Computed values

TiZr3S4Se4 [#156], uniaxial [1-100] strain of +1%
functional: MACE-MPA-0+D3(BJ) (machine-learned potential)
strain energy per atom: 0.836 meV/atom
stress along the uniaxial loading direction (positive for tension): 1.170 GPa